compound & symmetry & theory & net spin moment [μB/atom] \\
\hline
CuW2O6 & Pmma & DFT-r2SCAN & 0.0 \\
Cu2Mg2O3 & Pmn21 & DFT-r2SCAN & 0.0 \\